Computed values

According to DFT-HSE06, indium vacancy near the interface of (110)-oriented In0.5Ga0.5As with Al2O3 (2.6 Å into In0.5Ga0.5As from interface 2, lower (110) face of In0.5Ga0.5As against Al2O3, site bonded to 4 As) (remark: one site in one model; one charge is only metastable; includes a wider rearrangement of the stack; the carrier is trapped on other atoms nearby; the defect moves or rebonds away from this site; not converged with the cell's size; an unsure charge correction; this method missed its lab check; includes rebonding) has a vertical transition level relative to the valence band maximum of In0.5Ga0.5As, q = -2 → -1 of 0.21 eV, a lattice relaxation energy following the vertical -2 → -1 transition of 0.87 eV and a configuration-coordinate difference ΔQ between the -1 and -2 charge states of 5.7 amu^½ Å.